DFT results

| Formula | Space group | Case | Theory | Remark | Result | expt. |
|---|---|---|---|---|---|---|
| monoclinic Ag2NaInBr4 | P2/m | on the lattice of K2NaInBr4 | r2SCAN | without LO-TO splitting | highest zone-center phonon 138 cm-1 | - |
| D03 Fe3Ga | - | +4.5% shear strain between [001] and [110] | r2SCAN | without LO-TO splitting | highest zone-center phonon 312 cm-1 | - |
| cubic Nb6RuIr | Pm-3 | - | PBEsol | - | bulk modulus 234 GPa | - |
| tetragonal FeGa2Te4 | P-42m | -2.4% uniaxial strain along [001] | HISS | not the ground state | calculated band gap 1.25 eV | - |
| orthorhombic Mo2CoP | Amm2 | - | HSE06 | doubtful: it includes the strain energy of another functional's geometry | formation energy -0.13 eV/atom | - |
| polar orthorhombic hafnia | Pca21 | +2.4% shear strain between [100] and [010] | HSEsol | - | calculated smallest direct gap 6.132 eV | unstrained HfO2 (phase not stated): smallest direct gap 5.9 eV |
| hexagonal Sc3RhAl3Sn2 | P-62m | - | PBEsol | without LO-TO splitting | highest zone-center phonon 366 cm-1 | - |
| GaAlAsSb | P3m1 | - | PBEsol | - | lowest optical phonon at the zone centre (negative if imaginary) 37.61 cm⁻¹; mean lattice thermal conductivity at 300 K 15.74 W/(m K); lattice thermal conductivity across the c axis at 300 K 18.29 W/(m K); lattice thermal conductivity along the c axis at 300 K 10.63 W/(m K); mean lattice thermal conductivity at 300 K with a single isotope of each element 15.97 W/(m K) | - |